DFT results

At the DFT (r2SCAN) level, Tl3CuMn2S4 (thallium copper manganese sulfide) (space group #8) shows a magnetic moment of 0.00 μ_B/atom. At the DFT (r2SCAN) level, rhenium oxytrichloride (space group #136) (remark: the magnetic order is undecided) shows a magnetic moment of 0.06 μ_B/atom. At the DFT (PBEsol) level, VSb (space group Pnma) shows a magnetic moment of 0.00 μ_B/atom. According to DFT (r2SCAN), La2MnGe4 (lanthanum manganese germanide) (space group #38) has a magnetic moment of 0.00 μ_B/atom. According to r2SCAN+rVV10, NiTa3S6 (nickel tantalum sulfide) (space group #182) has a magnetic moment of 0.00 μ_B/atom. At the r2SCAN+rVV10 level, NiRuTaTe2 (space group P-1) shows a magnetic moment of 0.00 μ_B/atom. According to DFT (PBE), the Mg-Pd-Ag compound Mg2PdAg (space group #225) has a magnetic moment of 0.00 μ_B/atom. At the r2SCAN+rVV10 level, CsNaAg4Te3 (space group P4/mmm) shows a magnetic moment of 0.00 μ_B/atom. According to DFT (r2SCAN), Li2Sr2BN3 (space group #187) has a magnetic moment of 0.00 μ_B/atom. At the r2SCAN+rVV10 level, NaCuSnS3 (sodium copper tin sulfide) (space group #63) shows a magnetic moment of 0.00 μ_B/atom. According to DFT (PBE), KMn3O6 (potassium manganese oxide) (space group #63) has a magnetic moment of 1.00 μ_B/atom. According to r2SCAN0, rock-salt potassium fluoride has a magnetic moment of 0.00 μ_B/atom. According to r2SCAN+D4, Ge2H3Cl2 (space group R3) has a magnetic moment of 0.00 μ_B/atom. According to DFT (r2SCAN), SrCoAsF (space group #129) (remark: the magnetic order is undecided) has a magnetic moment of 0.15 μ_B/atom. According to DFT (r2SCAN), Ti2TaWC4 (titanium tantalum tungsten carbide) (space group #194) has a magnetic moment of 0.00 μ_B/atom. According to r2SCAN+rVV10, Sr2Ni3O8 (space group R-3m) has a magnetic moment of 0.00 μ_B/atom.